Simulation summary

At the r²SCAN+U level, Ba1 Mn2 O24 Sr7 Ti6 (space group Amm2) shows a bulk modulus K of 181 GPa.
At the r²SCAN+U+rVV10 level, Cl4 Cs2 F2 Mn1 (space group I4/mmm) shows an E_form of -2.09 eV/atom.
At the HSE06+D3 level, Br4 K1 S1 Ta1 (space group C2) shows a calculated smallest direct band-gap energy Eg,dir of 2.99 eV, a calculated band-gap energy (incl. SOC) of 2.76 eV, a density of 4.71 g/cm3 and an energy above the lowest-energy combination of other phases of 43 meV per atom.
At the r²SCAN, of the electrons alone, at long wavelengths level, wolframite-type ScNbO4 shows a refractive index n of 2.232 and a birefringence Δn of 0.126.
According to r2SCAN, pyrochlore Tm2Ti2O7 (remark: 4f moments left out) has a magnetic moment of 0.00 μ_B/atom.
According to r2SCAN, Bi2 C1 Tb4 (space group I4/mmm) has an E_form of -0.82 eV/atom.
At the r2SCAN level, the C1 Sn1 Ti3(010) surface (space group Cmcm) shows an electron work function of 4.71 eV.
According to DD-r²SCANH with spin-orbit coupling, RhSbTe (space group P213) has a calculated band gap Eg of 0.66 eV.
At the r²SCAN, against HSE06's band edges level, H at an interstitial site (H_{i}) in stannite Cu2HgSnS4 shows a formation energy of H_i⁺ at the VBM of 0.80 eV.
According to the study of doping limits (r²SCAN, against HSE06's band edges), Ba3ZnO4 (space group R-3c) has a p-type pinning energy relative to the VBM of 0.52 eV.
According to r2SCAN, Ga4 Ti2 Zr1 (space group I4/mmm) has an elongation of the equilibrium crystal habit of 1, a flatness of the Wulff polyhedron of 1.22, a Wulff area fraction of the main facet family of 42 %, a surface energy weighted by Wulff facet area fractions of 1.683 J/m², a formation energy ΔEf for a 5 nm crystallite of -0.366 eV/atom and a sphericity of the Wulff shape of 0.96.
According to r²SCAN+rVV10, the Ba1 Mg1 O8 Si2 Sr2(01-11) surface (space group P-3m1) (remark: about 2.4 eV more on a face of like energy) has a depth of the conduction band minimum below the vacuum level in semilocal DFT of -1.65 eV and a semilocal ionization energy of 4.13 eV.